DFT results

TASK run on monoclinic Nb2V2N5 (space group Cm) finished: computed bandgap energy = 0.00 eV